Computed values

Within rVV10, tetradymite-type Bi<sub>2</sub>Te<sub>2</sub>Se (R-3m, #166) (+0.75% uniaxial strain along [1-100]) (remark: doubtful: the gap is so narrow that the bands may be crossed or inverted) is found to have a calculated smallest direct gap of 0.042 eV. Experimentally, unstrained Bi2Te2Se (R-3m) has a band gap of 0.3 eV.